With r2SCAN+rVV10, we obtain for the band of the antisymmetric deformation of CH3 bonded to Si (4 modes per cell) at the reacting site after the step O-H* + SiMe2(NMe2)2 → O-SiMe2(NMe2)* + HNMe2 on α-cristobalite SiO2(101) surface with 4.9 single silanol groups per nm² (in-plane cell area of 1.6 nm²) (remark: such values missed their lab check in r2SCAN+rVV10; the product may have lower forms) a harmonic wavenumber of the band's lowest mode of 1437 cm-1 and a harmonic wavenumber of the band's highest mode of 1449 cm-1.
Calculations on the band of the rock of CH3 bonded to Si (mixed with the rock of CH3 bonded to Al and Si; the 2nd highest in wavenumber of 3 such; 2 modes per cell) at the reacting site after the step SiMe3(NMe2) → SiMe3* + NMe2* on bare AlN(10-10) (in-plane cell area of 0.9 nm²) with r2SCAN+rVV10 (remark: the product may have lower forms) yield a harmonic wavenumber of the band's lowest mode of 827 cm-1 and a harmonic wavenumber of the band's highest mode of 832 cm-1.
Calculations on the band of the C-H stretch of CH bonded to three C (4 modes per cell) at the reacting site after the step C-H* + MoO2Cl2 → C-MoO2Cl* + HCl on H-terminated diamond(111) (one H per surface C atom) (in-plane cell area of 0.9 nm²) with r2SCAN+rVV10 (remark: the product may have lower forms) yield a harmonic wavenumber of the band's lowest mode of 2997 cm-1 and a harmonic wavenumber of the band's highest mode of 3020 cm-1.
With r2SCAN+rVV10, we obtain for the band of the antisymmetric deformation of SiH3 bonded to N (2 modes per cell) at the reacting site after the step N-H* + SiH3(NiPr2) → N-SiH3* + HNiPr2 on (0001) surface of β-Si3N4 bearing 6.0 NH2 and 6.0 NH per square nanometer (in-plane cell area of 1.5 nm²) (remark: such values missed their lab check in r2SCAN+rVV10; the product may have lower forms) a harmonic wavenumber of the band's lowest mode of 943 cm-1, a harmonic wavenumber of the band's highest mode of 971 cm-1, a harmonic wavenumber (as seen by a field normal to the surface) of 970 cm-1 and a harmonic wavenumber (as seen by a field parallel to the surface) of 947 cm-1.
Calculations on the band of the torsion of CH3 bonded to N (mixed with the skeletal bend at Hf bonded to Ge and three N; 3 modes per cell) at the reacting site after the step Ge-H* + Hf(NMe2)4 → Ge-Hf(NMe2)3* + HNMe2 on H-terminated Ge(100)-(2×1) (one H per dimer atom) (in-plane cell area of 1.3 nm²) with r2SCAN+rVV10 (remark: the product may have lower forms) yield a harmonic wavenumber of the band's lowest mode of 314 cm-1 and a harmonic wavenumber of the band's highest mode of 338 cm-1.
Calculations on the band of the antisymmetric deformation of SiH3 bonded to Si (4 modes per cell) at the reacting site after the step Si2H6(g) → SiH3* + SiH3* (at an adatom and the nearest rest atom (bare Si and bare Si)) on clean Si(111)-2×2 with adatoms (in-plane cell area of 1.5 nm²) with r2SCAN+rVV10 (remark: the product may have lower forms) yield a harmonic wavenumber of the band's lowest mode of 928 cm-1 and a harmonic wavenumber of the band's highest mode of 936 cm-1.